Computed values

monoclinic Ca4PAsBr2 [P2/m, no. 10], neutral Ca vacancy (next to 1 As, 3 Br and 2 P), relative to the pure elements, supercell of 32 atoms by PBEsol => defect formation enthalpy ΔH_f 4.60 eV
monoclinic Mg2Ir2Si [C2/m, no. 12], Ag at the Ir position, substituted fraction x = 1/12 by PET-MAD-S 1.6 (machine-learned potential) => substitution energy E_sub 1.62 eV
tetragonal ScNi2Al2 [P4/nmm, no. 129], (100) slab, 5.7 Å thick by vdW-DF-cx => work function φ 4.29 eV
tetragonal Cu5GaAl2 [I4/mmm, no. 139] by PBEsol => computed E_g 0.00 eV
tetragonal HfPd4In3 [I4/mmm, no. 139], (100) slab, 4.6 Å thick by PBEsol => surface energy σ 1.14 J/m^2
monoclinic InGa3Al4As8 [Pm, no. 6], neutral As-on-Ga antisite (site 2 of 3), relative to the pure elements, supercell of 32 atoms by r2SCAN => defect formation enthalpy ΔH_f 2.22 eV
trigonal Ag3In4Sn [P3m1, no. 156] by r2SCAN (remark: doubtful) => density of states within about 0.4 eV of the Fermi energy 0.355 states/eV per atom
monoclinic RbHgBr3 [C2/m, no. 12], (110) slab, 8.3 Å thick by r2SCAN => electron affinity χ 3.93 eV
K2SnBr4 [C2/m], (100) surface, 12.4 Å film by HSE06 => electron affinity χ 3.24 eV
tetragonal CsAgC2 [P4_2/mmc, no. 131], As at the C position, substituted fraction x = 1/16 by DD-RSH-CAM (remark: doubtful) => computed largest E_g near the Fermi energy 2.138 eV
B2 RhAl [Pm-3m], Ru substituting for Al, 6.25% Ru by mBEEF (remark: doubtful) => total magnetic moment per cell 2.085 Bohr magnetons, largest on-site spin moment 0.952 Bohr magnetons
ScAsTe [P4/nmm], P substituting for As, 1 in 8 by HSE06 => substitution energy E_sub 0.22 eV
HfMoN [P4/nmm], (101) surface, 8.8 Å film by r2SCAN => work function φ 4.29 eV
triclinic FeGe3 [P-1, no. 2], neutral Ge vacancy (site 3 of 3), 32 atoms per supercell by WC => computed energy separation between the highest filled and lowest empty states 0.000 eV
orthorhombic B4P2AsSb [Pmm2, no. 25], Ge at the B position (next to 2 P and 2 Sb), substituted fraction x = 1/16 by PBEsol+D3(BJ) => computed energy separation between the highest filled and lowest empty states 0.000 eV
tetragonal SnS2 [I4_1/amd, no. 141], Fe at the Sn position, substituted fraction x = 1/8 by PET-OMat-S (machine-learned potential) => substitution energy E_sub 0.42 eV